r²SCAN+rVV10 predicts that GeIrSe (P21/c) has a m*_max (electrons and holes, all directions) of 1.80 m₀.

r²SCAN+rVV10 predicts that ZrSnS3 (Pnma) has a m*_max (electrons and holes, all directions) of 11.4 m₀.

r²SCAN+rVV10 predicts that Sr3SnS4 (R3m) has a m*_max (electrons and holes, all directions) of 0.46 m₀.

r2SCAN predicts that KTlBi2S4 (P2/m) has a m*_max (electrons and holes, all directions) of 0.46 m₀.